First-principles data

According to r2SCAN + defect scattering theory, Al3Lu [Pm-3m, #221] (remark: not checked against measurements; this defect holds the excess only above a site fraction of about 7e-08 at 400 °C) has an off-stoichiometry residual resistivity coefficient per at.% Lu excess, for Lu atoms occupying Al sites at low defect concentration of 17.1 uOhm cm.
According to r2SCAN+rVV10, Cl atom adsorbed on bare GaSb(110) (adsorbate loading of 0.63 per nm²) (remark: a self-trapped state could be lower; the gap nearly closes, so it's sensitive to the cell and method) has a d_min(Cl_ads-Ga_surf) of 2.21 Å.
According to r2SCAN+rVV10//rev-vdW-DF2, the decomposition of SiN(CH3)2* into N(CH3)2* and Si* over Ni/Si-terminated NiSi(111) (remark: the same calculation in rev-vdW-DF2 missed its lab check) has an E_TS − E_IS, with the adsorbed reactant as initial state of 0.52 eV.
According to r2SCAN + T-matrix and Boltzmann transport, substitutional hydrogen on the oxygen site in α-Al2O3 [R-3c, #167] (defect charge +1, concentration 1e20 cm⁻³, carrier-phonon scattering not included) (remark: this method missed its lab check on dopants that give free carriers; the defect's scattering is probably a little low) has an average rate of phonon scattering by defects at 2 THz of 0.29 ns⁻¹, an average rate of phonon scattering by defects at 3 THz of 1.5 ns⁻¹, an average rate of phonon scattering by defects at 4 THz of 5.2 ns⁻¹, an average rate of phonon scattering by defects at 6 THz of 31 ns⁻¹, an average rate of phonon scattering by defects at 8 THz of 63 ns⁻¹ and an average rate of phonon scattering by defects at 12 THz of 92 ns⁻¹.
According to rev-vdW-DF2, Mo(N(CH3)2)4(ads) on Mo3Si(110) (Si termination) (remark: an adsorbed state has a lower form, perhaps behind a barrier) has a maximum Mo–N bond distance in the adsorbate of 1.94 Å and a C–N bond length in the adsorbate of 1.46 Å.
According to PBE0-D3(BJ), the gas-phase reaction [SnBr4]2 → 2 SnBr4 (remark: the dimer is a loose pair) has a ΔH_298K of dissociation of 17.1 kJ mol⁻¹ and an entropy change of the reaction at 298 K and 1 bar of 143 J/(mol K).
At the r2SCAN level, substitutional rhodium on the indium site in bixbyite In2O3 (ground-state configuration in each charge state) (remark: not checked against measurements) shows a lowest principal elastic dipole moment at charge 0 (positive sign: defect expands the lattice) of -7.2 eV, an intermediate eigenvalue of the elastic dipole tensor in charge state 0 (positive for lattice expansion) of -6.3 eV and a largest eigenvalue of the defect force-dipole tensor at charge 0 (positive when the defect expands the lattice) of -6.3 eV.
At the harmonic transition-state theory on rev-vdW-DF2 level, the reaction acac* → CH3C(O)CHC(CH2)O* + H* on Rh(111) (acac: acetylacetonate) (remark: this method missed its lab check on barriers) shows a log10 k_fwd (s⁻¹) at 200 °C of 10.5, a log10 k_fwd (s⁻¹) at 300 °C of 11.1, a log10 k_fwd (s⁻¹) at 400 °C of 11.4 and a log₁₀(k_−1/s⁻¹), reverse step, per site with θ = 1 for each reacting adsorbate, T = 300 °C of 7.3.
According to harmonic transition-state theory on RPBE//rev-vdW-DF2, the dissociation of adsorbed CH3CHCH2 into adsorbed CH3CHCH and H on Mo(110) has a log10 k_fwd (s⁻¹) at 200 °C of 10.0, a log10 k_fwd (s⁻¹) at 300 °C of 10.6, a log10 k_fwd (s⁻¹) at 400 °C of 11.0, a log₁₀(k_−1/s⁻¹), reverse step, per site with θ = 1 for each reacting adsorbate, T = 300 °C of 5.1 and a log10 of the reactive sticking coefficient at 300 °C of -0.8.
According to LC-ωPBE-D3(BJ)/SMD//B3LYP-D4, hydrolysis of the Hf–N bond by liquid water in the Hf(OH)3-NHHf(OH)3 cluster model of an oxidized hafnium nitride surface (+3 explicit H2O, pure H2O, hydrolysis) (remark: this method missed its lab check; the metal has fewer neighbors than in many solids, so may react far more easily than its film; the metal may hold too few waters; ωB97M-V's barriers on metals are below measured ones; forms with a further bridge, which can be much lower, were left out) has a Gibbs energy of activation at 25 °C taken as the largest increase from the reactants or any preceding minimum of 51.1 kJ mol⁻¹ and a log10 of the reaction rate per bond in 1/s from the Eyring equation for pure water at 25 °C of 3.8.
At the r2SCAN-D4/SMD//B3LYP-D4 level, the aqueous cleavage of the Si-O bond of Si(OH)2-O in the ring Si(OH)2O(Si(OH)2O)2 (a cluster model of strained SiO2) by F⁻ (plus 3 explicit H2O, etchant conc. 1 M, proceeding associatively) (remark: this method missed its lab check) shows a Gibbs energy of activation at 25 °C taken as the largest increase from the reactants or any preceding minimum of 53.3 kJ mol⁻¹ and a log₁₀(k_TST/s⁻¹) per bond (25 °C, [etchant] = 1 M) of 3.5.
At the HSE06 ΔSCF on r2SCAN geometries level, a Zn atom (neighbours O at 1.88, 2.04, 2.18 and 2.21 Å; H at 1.93 Å; nearest metal Ga at 2.85 Å; 1.93 Å from the defect) at an O vacancy holding one H (charge +1; as H on metal; the missing O was bonded to 2 In and 2 Zn; nearest metals Zn at 2.0 Å, In at 2.2 Å, In at 2.2 Å, Zn at 2.5 Å and Zn at 3.5 Å) in amorphous multicomponent oxide with In, Ga and Zn cations in a mole ratio of 2:1:1 (remark: not checked against measurements; a learned potential made the glass; without the cell's charged background, about 0.2 eV higher per unit of positive charge) shows a Zn 2p chemical shift in binding energy, referenced to the average of all Zn sites in the defect-free film of 0.55 eV.